Calculated properties

polar orthorhombic Hf0.5Zr0.5O2 (space group Pca2_1) with 3.12% of the cations replaced by Lu and 3.12% by Ta, stress-free, one Hf15Zr15LuTaO64 SQS, homogeneous ferroelectric reversal along the tetragonal-mediated path
functional: DFT-LDA
remark: not checked against measurements
switching barrier: 55.0 meV per formula unit
energy of the reversed state relative to the start, with the dopants left in place: -0.6 meV per formula unit
spontaneous polarization (half the charge switched along c): 56.6 μC/cm²

polar o-HfO2 with 6.25% of the cations replaced by Yb and 1.56% of the O sites left vacant as compensation, zero stress, one Hf30Yb2O63 SQS supercell, coherent switching, oxygen moving across the cation planes, Pbcm pathway
functional: HSE06 on r2SCAN+rVV10 geometries
remark: not checked against measurements
switching barrier: 196.4 meV per formula unit

wurtzite GaN with Ca on 4.17% of the cation sites and Hf on 4.17% of the cation sites, stress-free, one quasi-random Ga44Ca2Hf2N48 cell, lowest unconstrained path found for polarization reversal in 48 formula units
functional: DFT-LDA
remark: not checked against measurements
switching barrier: 108.2 meV per formula unit

wurtzite Al0.67Sc0.33N in which Ca replaces 6.25% of the cations and 2.08% of the N sites are left vacant for charge compensation, fully relaxed, one Al29Sc16Ca3N47 SQS, uniform switching through the layered hexagonal (P6_3/mmc) structure
functional: r2SCAN meta-GGA
remark: not checked against measurements
switching barrier: 79.1 meV per formula unit
energy of the reversed state relative to the start, with the dopants left in place: 25.1 meV per formula unit
spontaneous polarization (half the charge switched along c): 94.5 μC/cm²